Calculated properties

Calculations on the third transition state in the aqueous cleavage of the Si-H bond of SiH2F-H by water (3 further explicit waters, in pure water, associative path; at this point: Si-H breaks and H transfer) with ωB97M-V/SMD//B3LYP-D4 yield a bond order (Wiberg) of the Si–H linkage to the departing fragment of 0.41, a net atomic charge of the silicon centre from intrinsic atomic orbitals of 1.28 e and an intrinsic atomic orbital (IAO) charge of the departing hydrogen of -0.27 e. Calculations on the first transition state in the aqueous cleavage of the Si-H bond of Si(SiH3)F2-H (a cluster model of silicon) by F⁻ (3 further explicit waters, etchant at 1 mol/L, associative path; at this point: Si-F forms and Si-O forms) with ωB97M-V/SMD//B3LYP-D4 yield a bond order (Wiberg) of the Si–H linkage to the departing fragment of 0.86, a net atomic charge of the silicon centre from intrinsic atomic orbitals of 1.33 e and an intrinsic atomic orbital (IAO) charge of the departing hydrogen of -0.21 e. Calculations on the first intermediate in the aqueous cleavage of the Si-H bond of Si(BH3⁻)(SiH3)(OH)-H (a cluster model of silicon with boron) by OH⁻ (3 further explicit waters, etchant at 1 mol/L, associative path; at this point: adduct) with ωB97M-V/SMD//B3LYP-D4 (remark: continuum solvation is poor at so high a charge) yield a bond order (Wiberg) of the Si–H linkage to the departing fragment of 0.89, a net atomic charge of the silicon centre from intrinsic atomic orbitals of 0.80 e and an intrinsic atomic orbital (IAO) charge of the departing hydrogen of -0.20 e. Calculations on water-solvated Si(GeH3)(SiH3)2-H (reactant, before attack at the bond written as a dash) with ωB97M-V/SMD//B3LYP-D4 yield a bond order (Wiberg) of the Si–H linkage to the departing fragment of 0.96, a net atomic charge of the silicon centre from intrinsic atomic orbitals of 0.04 e, an intrinsic atomic orbital (IAO) charge of the departing hydrogen of -0.10 e, an E(HOMO) of -9.611 eV and a LUMO energy level (E_LUMO, potentially a diffuse state) of 1.115 eV. With ωB97M-V/SMD//B3LYP-D4, we obtain for the transition state in the aqueous cleavage of the Si-H bond of SiH2(GeH3)-H (a cluster model of SiGe) by water (3 further explicit waters, in pure water, direct path with no adduct; at this point: Si-O forms, Si-H breaks and 4 H transfers) a bond order (Wiberg) of the Si–H linkage to the departing fragment of 0.60, a net atomic charge of the silicon centre from intrinsic atomic orbitals of 0.67 e, an intrinsic atomic orbital (IAO) charge of the departing hydrogen of -0.31 e and a WBI(Si–O, forming) of 0.45. Calculations on the transition state in the aqueous oxidation of the Si-H bond of SiH(SiH3)2-H (a cluster model of silicon) by H2O2 with HF (3 further explicit waters, etchant at 1 mol/L, its parts already together, one-step oxidation; at this point: Si-O forms, H-O forms, Si-H breaks, O-O breaks and 2 H transfers) with ωB97M-V/SMD//B3LYP-D4 (remark: probably too high, as this functional overestimates saddles with a long O-O bond) yield a bond order (Wiberg) of the Si–H linkage to the departing fragment of 0.60, a net atomic charge of the silicon centre from intrinsic atomic orbitals of 0.26 e, an intrinsic atomic orbital (IAO) charge of the departing hydrogen of 0.01 e and a WBI(Si–O, forming) of 0.13. With ωB97M-V/SMD//B3LYP-D4, we obtain for the intermediate in the aqueous cleavage of the Si-H bond of SiH(SiH3)2-H (a cluster model of silicon) by HF (3 further explicit waters, etchant at 1 mol/L, associative path; at this point: adduct) a bond order (Wiberg) of the Si–H linkage to the departing fragment of 0.91, a net atomic charge of the silicon centre from intrinsic atomic orbitals of 0.47 e, an intrinsic atomic orbital (IAO) charge of the departing hydrogen of -0.17 e and a Wiberg bond index of the newly formed Si–F bond of 0.25. Calculations on the second transition state in the aqueous cleavage of the Si-H bond of Si(OSiH3)3-H (a cluster model of silicon's native oxide) by HF with HCl (3 further explicit waters, etchant at 1 mol/L, its parts already together, associative path; at this point: Si-H breaks and H transfer) with ωB97M-V/SMD//B3LYP-D4 yield a bond order (Wiberg) of the Si–H linkage to the departing fragment of 0.69, a net atomic charge of the silicon centre from intrinsic atomic orbitals of 1.68 e and an intrinsic atomic orbital (IAO) charge of the departing hydrogen of -0.31 e. Calculations on the second transition state in the aqueous cleavage of the Si-H bond of Si(OH)3-H by HF2⁻ (3 further explicit waters, etchant at 1 mol/L, associative path; at this point: Si-H breaks and H transfer) with ωB97M-V/SMD//B3LYP-D4 yield a bond order (Wiberg) of the Si–H linkage to the departing fragment of 0.35, a net atomic charge of the silicon centre from intrinsic atomic orbitals of 1.83 e and an intrinsic atomic orbital (IAO) charge of the departing hydrogen of -0.30 e. Calculations on the intermediate in the aqueous cleavage of the Si-H bond of SiHF2-H by water (3 further explicit waters, in pure water, associative path; at this point: adduct) with ωB97M-V/SMD//B3LYP-D4 (remark: a structure keeps a stray imaginary mode) yield a bond order (Wiberg) of the Si–H linkage to the departing fragment of 0.85, a net atomic charge of the silicon centre from intrinsic atomic orbitals of 1.46 e, an intrinsic atomic orbital (IAO) charge of the departing hydrogen of -0.25 e and a Wiberg bond index of the newly formed Si–O bond of 0.64. With ωB97M-V/SMD//B3LYP-D4, we obtain for the intermediate in the aqueous oxidation of the Si-H bond of SiH(SiH3)2-H (a cluster model of silicon) by H2O2 (3 further explicit waters, etchant at 1 mol/L, multistep oxidation; at this point: adduct) a bond order (Wiberg) of the Si–H linkage to the departing fragment of 0.89, a net atomic charge of the silicon centre from intrinsic atomic orbitals of 0.41 e, an intrinsic atomic orbital (IAO) charge of the departing hydrogen of -0.17 e and a Wiberg bond index of the newly formed Si–O bond of 0.28. With ωB97M-V/SMD//B3LYP-D4, we obtain for the second transition state in the aqueous cleavage of the Si-H bond of SiH(SiH3)2-H (a cluster model of silicon) by F⁻ (4 further explicit waters, etchant at 1 mol/L, associative path; at this point: Si-H breaks and H transfer) a bond order (Wiberg) of the Si–H linkage to the departing fragment of 0.16, a net atomic charge of the silicon centre from intrinsic atomic orbitals of 0.67 e and an intrinsic atomic orbital (IAO) charge of the departing hydrogen of -0.23 e. With ωB97M-V/SMD//B3LYP-D4, we obtain for the first intermediate in the aqueous oxidation of the Si-H bond of SiHF2-H by HO2⁻ (3 further explicit waters, etchant at 1 mol/L, multistep oxidation; at this point: adduct) a bond order (Wiberg) of the Si–H linkage to the departing fragment of 0.85, a net atomic charge of the silicon centre from intrinsic atomic orbitals of 1.45 e, an intrinsic atomic orbital (IAO) charge of the departing hydrogen of -0.25 e and a Wiberg bond index of the newly formed Si–O bond of 0.69. With ωB97M-V/SMD//B3LYP-D4, we obtain for the first transition state in the aqueous cleavage of the Si-H bond of Si-H on the dimer of a nine-atom cage cut from Si(100) and capped with H (a cluster model of silicon) by OH⁻ (3 further explicit waters, etchant at 1 mol/L, associative path; at this point: Si-O forms) a bond order (Wiberg) of the Si–H linkage to the departing fragment of 0.93, a net atomic charge of the silicon centre from intrinsic atomic orbitals of 0.21 e, an intrinsic atomic orbital (IAO) charge of the departing hydrogen of -0.10 e and a WBI(Si–O, forming) of 0.14. With ωB97M-V/SMD//B3LYP-D4, we obtain for the intermediate in the aqueous cleavage of the Si-H bond of Si(SiH3)(PH2)(OH)-H (a cluster model of silicon with phosphorus) by water (3 further explicit waters, in pure water, associative path; at this point: adduct) a bond order (Wiberg) of the Si–H linkage to the departing fragment of 0.86, a net atomic charge of the silicon centre from intrinsic atomic orbitals of 1.01 e and an intrinsic atomic orbital (IAO) charge of the departing hydrogen of -0.20 e. Calculations on the first transition state in the aqueous oxidation of the Si-H bond of Si(GeH3)(SiH3)(OH)-H (a cluster model of SiGe) by peracetic acid (3 further explicit waters, etchant at 1 mol/L, multistep oxidation; at this point: Si-O forms and 2 H transfers) with ωB97M-V/SMD//B3LYP-D4 yield a bond order (Wiberg) of the Si–H linkage to the departing fragment of 0.88, a net atomic charge of the silicon centre from intrinsic atomic orbitals of 0.74 e, an intrinsic atomic orbital (IAO) charge of the departing hydrogen of -0.17 e and a WBI(Si–O, forming) of 0.34. Calculations on the intermediate in the aqueous cleavage of the Si-H bond of Si(GeH3)(SiH3)(OH)-H (a cluster model of SiGe) by HF2⁻ (3 further explicit waters, etchant at 1 mol/L, associative path; at this point: adduct) with ωB97M-V/SMD//B3LYP-D4 yield a bond order (Wiberg) of the Si–H linkage to the departing fragment of 0.90, a net atomic charge of the silicon centre from intrinsic atomic orbitals of 0.81 e, an intrinsic atomic orbital (IAO) charge of the departing hydrogen of -0.18 e and a Wiberg bond index of the newly formed Si–F bond of 0.40. Calculations on the first transition state in the aqueous cleavage of the Si-H bond of SiH(SiH3)2-H (a cluster model of silicon) by NH2O⁻ (3 further explicit waters, etchant at 1 mol/L, associative path; at this point: Si-O forms) with ωB97M-V/SMD//B3LYP-D4 yield a bond order (Wiberg) of the Si–H linkage to the departing fragment of 0.87, a net atomic charge of the silicon centre from intrinsic atomic orbitals of 0.26 e, an intrinsic atomic orbital (IAO) charge of the departing hydrogen of -0.20 e and a WBI(Si–O, forming) of 0.12. Calculations on the third transition state in the aqueous oxidation of the Si-H bond of SiH2F-H by H2O2 (3 further explicit waters, etchant at 1 mol/L, multistep oxidation; at this point: Si-O forms, H-O forms, Si-H breaks and O-O breaks) with ωB97M-V/SMD//B3LYP-D4 yield a bond order (Wiberg) of the Si–H linkage to the departing fragment of 0.63, a net atomic charge of the silicon centre from intrinsic atomic orbitals of 1.20 e, an intrinsic atomic orbital (IAO) charge of the departing hydrogen of -0.13 e and a WBI(Si–O, forming) of 0.06. With ωB97M-V/SMD//B3LYP-D4, we obtain for the first transition state in the aqueous cleavage of the Si-H bond of SiH-H on an edge of a ten-atom cage cut from silicon and capped with H, as on a (100) face (a cluster model of silicon) by OH⁻ (3 further explicit waters, etchant at 1 mol/L, associative path; at this point: Si-O forms) a bond order (Wiberg) of the Si–H linkage to the departing fragment of 0.84, a net atomic charge of the silicon centre from intrinsic atomic orbitals of 0.33 e, an intrinsic atomic orbital (IAO) charge of the departing hydrogen of -0.22 e and a WBI(Si–O, forming) of 0.16. With ωB97M-V/SMD//B3LYP-D4, we obtain for the first transition state in the aqueous cleavage of the Si-H bond of SiH(SiH3)2-H (a cluster model of silicon) by OH⁻ (1 further explicit water, etchant at 1 mol/L, associative path; at this point: Si-O forms) a bond order (Wiberg) of the Si–H linkage to the departing fragment of 0.88, a net atomic charge of the silicon centre from intrinsic atomic orbitals of 0.26 e, an intrinsic atomic orbital (IAO) charge of the departing hydrogen of -0.20 e and a WBI(Si–O, forming) of 0.10. With ωB97M-V/SMD//B3LYP-D4, we obtain for the first transition state in the aqueous cleavage of the Si-H bond of SiH3-H by OH⁻ (3 further explicit waters, etchant at 1 mol/L, associative path; at this point: Si-O forms) a bond order (Wiberg) of the Si–H linkage to the departing fragment of 0.95, a net atomic charge of the silicon centre from intrinsic atomic orbitals of 0.59 e, an intrinsic atomic orbital (IAO) charge of the departing hydrogen of -0.16 e and a WBI(Si–O, forming) of 0.13. Calculations on the intermediate in the aqueous cleavage of the Si-H bond of Si(SiH3)(NH2)(OH)-H (a cluster model of silicon with nitrogen) by HF (3 further explicit waters, etchant at 1 mol/L, associative path; at this point: adduct) with ωB97M-V/SMD//B3LYP-D4 yield a bond order (Wiberg) of the Si–H linkage to the departing fragment of 0.78, a net atomic charge of the silicon centre from intrinsic atomic orbitals of 1.28 e, an intrinsic atomic orbital (IAO) charge of the departing hydrogen of -0.28 e and a Wiberg bond index of the newly formed Si–F bond of 0.49. Calculations on the second transition state in the aqueous cleavage of the Si-H bond of Si(NH2)3-H (a cluster model of hydrogen-rich nitride or polysilazane) by OH⁻ (3 further explicit waters, etchant at 1 mol/L, associative path; at this point: Si-H breaks) with ωB97M-V/SMD//B3LYP-D4 yield a bond order (Wiberg) of the Si–H linkage to the departing fragment of 0.23, a net atomic charge of the silicon centre from intrinsic atomic orbitals of 1.69 e and an intrinsic atomic orbital (IAO) charge of the departing hydrogen of -0.57 e.